MgMn3SeTe3 (#38)
functional: HSE06
remark: not the ground state
magnetic moment: 1.88 μB per atom

Mn2InN (#194)
functional: v2-sregTM
remark: not the ground state
magnetic moment: 0.97 μB per atom

AgCo7 (#187)
functional: HSE06
remark: doubtful: the cell isn't fully relaxed
magnetic moment: 1.81 μB per atom

RhCo2Ir2Al5 (#123), using the RhCo2Ni2Al5 cell parameters
functional: r2SCAN
magnetic moment: 0.07 μB per atom

Ti2Cu3 (#129), shear strain of +2.25% between the [100] and [001] directions
functional: r2SCAN
magnetic moment: 0.08 μB per atom

Mn2AlB2 MAB phase, +2% [001] uniaxial strain, lateral dimensions fixed
functional: PBEsol
magnetic moment: 0.17 μB per atom

Pb2CrWO6 (#225), -0.8% [110] uniaxial strain
functional: HSE06
magnetic moment: 0.20 μB per atom

Fe2Pd2Ni3 (#12)
functional: LDA+SOC
magnetic moment: 1.13 μB per atom

Fe3N8 (#166), 120° spin structure
functional: PBEsol
magnetic moment: 0.00 μB per atom

Zr4FeN2 (#63), spin-polarized, FM
functional: r2SCAN
magnetic moment: 0.11 μB per atom

TaTiCo6 (Pmm2), -1% biaxial strain in the (001) plane
functional: PBEsol
magnetic moment: 0.56 μB per atom

NbMoCo10 (#149), at a pressure of 1.5 GPa
functional: r2SCAN
magnetic moment: 1.16 μB per atom

Co3Ni2 (#123)
functional: PBEsol+SOC
magnetic moment: 1.25 μB per atom
observed: Co0.6Ni0.4 (alloy, Fm-3m): saturation moment per atom = 1.33 μB

Sr2HfNiO6 (#123), -1.5% equibiaxial strain in (110)
functional: LDA
magnetic moment: 0.02 μB per atom

AgRuNi2C (#123), using the MgRuNi2C cell parameters
functional: AM05
remark: doubtful
magnetic moment: 0.00 μB per atom

Gd3Se2F4 (#139), using the Gd3S2F4 cell parameters
functional: HSE06
magnetic moment: 2.40 μB per atom